crystal, space group, case, theory, remark, result
reaction Sc(N(CH3)2)3(g) + 6 [AlH(CH3)2]2(g) → Al3Sc(s) + 9 Al(CH3)3(g) + 3 HCN(g) + 9 H2(g), -, -, optB88-vdW//rev-vdW-DF2, "this method missed its lab check, putting depositions too far uphill", reaction energy (electronic) 9.30 eV; Gibbs free energy of reaction at 200 °C and 1 bar partial pressure of each gas -1.70 eV; Gibbs free energy of reaction at 300 °C and 1 bar partial pressure of each gas -3.69 eV; Gibbs free energy of reaction at 400 °C and 1 bar partial pressure of each gas -5.69 eV
reaction Mo(N(CH3)2)2* + H* → Mo(N(CH3)2)* + HN(CH3)2* on Mo/N-terminated β-Mo2N(001), -, -, r2SCAN+rVV10//rev-vdW-DF2, this method puts whole depositions too far uphill, ΔEr (each adsorbed species calculated separately) 1.07 eV
β-Mn-type Mo3Al2C, -, r²SCAN geometry, r2SCAN + Boltzmann transport with a constant relaxation time, this method missed its lab check on Hall coefficients for a constant mean free path, "295 K ordinary Hall coeff. (low field, − for electrons, + for holes) 12.5 ×10⁻¹⁰ m³/C"
cyclic CH2CH2CH2CHCHCH adsorbed on the Cu(111) surface, -, -, rev-vdW-DF2, -, net Bader charge of the adsorbate -0.20 e; ΔΦ upon adsorption (1 adsorbate per 0.9 nm²) -0.93 eV; highest adsorbate normal-mode frequency (harmonic approximation) 3027 1/cm
gas-phase dissociative ionization e⁻ + Y(EtCp)3 → Y(EtCp)2 + EtCp⁺ + 2 e⁻, -, -, ωB97M-V//ωB97X-D3(BJ), not checked against measurements; a ground state's spin is unsure, thermodynamic threshold energy at 0 K 12.07 eV
"dissociative (e,2e) reaction of gas-phase SiCl2(NH3) leading to neutral SiCl(NH3) and the Cl⁺ ion", -, -, B2GP-PLYP-D3(BJ)//ωB97X-D3(BJ), not checked against measurements, thermodynamic threshold energy at 0 K 17.29 eV
polar orthorhombic (Pca21) Hf0.5Zr0.5O2 with Ca on 3.12% of the cation sites and compensating vacancies on 1.56% of the O sites, -, "(001) film at -3% biaxial strain, one quasi-random Zr16Hf15CaO63 cell, lowest unconstrained path found for polarization reversal in 32 formula units", r2SCAN+rVV10, -, transition-state cell volume normalized per cation site 32.56 Å^3; calculated energy band gap (at the transition state) 4.17 eV
otherwise H-covered Si(001)-2×1, -, "reaction SnCl4(g) → SnCl3* + Cl* (dissociative adsorption) at the two atoms of one dimer (bare Si and bare Si), 2.36 nm² cell", r2SCAN+rVV10, this method missed its lab check on barriers; no saddle was found, forward barrier from the beginning of the reaction path 0.00 eV
gaseous TaCl4(NEt2)⁺, -, "doublet, cation of: tetrachloro(diethylamido)tantalum", ωB97X-D3(BJ), the ion is at best metastable, widest Cl–Ta–N angle 127 degrees
clean TiN(100) surface, -, "reaction Ru(tmm)(CO)3 → Ru(tmm)(CO)2* + CO* (Ru(tmm)(CO)3 = tricarbonyl(trimethylenemethane)ruthenium) at a full inhibitor layer of hexafluoroacetylacetone (enol) (bound by Hhfac → C5HO2F6* + ½ H2; 2.8 per nm²), less one molecule per cell,, 1.78 nm² surface unit cell", r2SCAN+rVV10, "its electronic state is in doubt; the inhibitors move aside, over an unknown barrier", QTAIM charge of the reacting Ti atom at the transition state 1.87 e; QTAIM charge of the reacting Ru atom at the transition state 0.86 e; QTAIM charge of the reacting C atom at the transition state 0.84 e
"bare Cu(111) versus methylated amorphous SiO2 (a model of SiOCH), with 2.8 Si-CH3 and 1.4 OH per nm²", -, "initial uptake of TaCl5 after the inhibitor aniline (100 Pa; a full layer wherever it stays), precursor at 10 Pa", transition-state theory on r2SCAN+rVV10 (no better than guessing on published processes), "this method missed its lab check on sticking probabilities; first steps on ideal surfaces, not a film's selectivity; one patch of a glass that a learned potential made; the limits are for a further step that takes 1 s or no time; the slab may have a lower form; this approach missed its lab check on selectivity; uptake on SiOCH is rough", "lower bound on log10 of the ratio of uptake rates, Cu(111) to SiOCH, at 400 °C -0.2; lower bound on log10 of the ratio of uptake rates, Cu(111) to SiOCH, at 550 °C -2.3; upper limit of log10 of the uptake rate on Cu(111) over that on SiOCH at 400 °C 2.0; upper limit of log10 of the uptake rate on Cu(111) over that on SiOCH at 550 °C 2.5"
La-doped wurtzite AlN with La on 33.3% of cation sites, -, "(0001) film, εxx = εyy = -1%, single SQS cell (Al32La16N48)", r2SCAN+rVV10, not checked against measurements, unit-cell dimension a 3.344 Å; cell length c 5.447 Å
CO2 adsorbed on bare Rh(111), -, "coverage 1.01 per nm², intact", r2SCAN+rVV10, -, surface deformation energy 0.11 eV; energy cost of distorting the adsorbate from its free geometry to its adsorbed geometry 1.90 eV; interaction energy of the deformed adsorbate and surface -2.34 eV; adsorption energy contribution from nonlocal vdW correlation -0.24 eV; ΔZPE of adsorption -0.01 eV; harmonic wavenumber of the highest-frequency adsorbate mode 1746 1/cm
Hf0.5Zr0.5O2 (polar orthorhombic Pca2₁) doped with La on 6.25% of the cation sublattice and charge-balanced by vacancies on 1.56% of O sites, -, "(111) film, εxx = εyy = +1%, single SQS cell (Hf15Zr15La2O63)", r2SCAN+rVV10, -, average Bader charge per La atom 2.14 e; average Bader charge per Hf atom 2.73 e; average Bader charge per Zr atom 2.68 e; average Bader charge per O atom -1.36 e
C1 Mo1, P-6m2, "Co impurity, rich conditions defined by equilibrium with the elemental solids or by vacancy formation energies falling to zero, other intermetallic or compound phases disregarded", optB86b-vdW on r2SCAN geometries, not checked against measurements, "activation energy for interstitial diffusion at equilibrium under Mo-rich conditions, referenced to the most stable site 4.72 eV; activation energy for interstitial diffusion at equilibrium under C-rich conditions, referenced to the most stable site 5.17 eV"
β-Si3N4, P63/m, "C on N's site next to P on Si's site, charge +1, Cs symmetry, atom: the defect's P, with 3 N and 1 C as neighbours", r2SCAN, -, highest single-atom vibrational wavenumber with all other atoms frozen 626 1/cm; second-highest vibrational wavenumber from the single-atom partial Hessian (all other atoms frozen) 613 1/cm; single-atom vibrational frequency in the softest direction with all other atoms frozen 589 1/cm